Computed values

HSE06 gives Y2O2(CN2) in Immm, no. 71 a calculated direct gap E_g^dir of 4.97 eV.

r2SCAN+U predicts that Cu2ZnMnIn2O6 in Pm, no. 6 has a volumetric mass density of 5.96 g/cm^3 and a decomposition energy (negative if stable) of 32 meV atom⁻¹.

r2SCAN+rVV10 predicts that MoTe in C2/m has a net spin moment of 0.0 μB per atom.

rev-vdW-DF2 gives (CH3Cl)2(Cl2) in P-1, no. 2 a ΔH_f of -0.3 eV atom⁻¹.

r2SCAN predicts that Li2BiIO5 in P-1, no. 2 has a volumetric mass density of 5.90 g/cm^3 and a decomposition energy (negative if stable) of 70 meV atom⁻¹.

r2SCAN gives BaGa2TiO6 in R3m a calculated VBM–CBM gap of 2.6 eV.

r2SCAN predicts that the (11-21) surface plane of Hg3Cd4Te6I2 in P3m1, no. 156 (remark: perhaps lowered by a distortion) has an E_surf of 0.2 J/m2.

r2SCAN+U predicts that NiPtGeO5 in P1, no. 1 has a volumetric mass density of 7.61 g/cm^3 and a decomposition energy (negative if stable) of 74 meV atom⁻¹.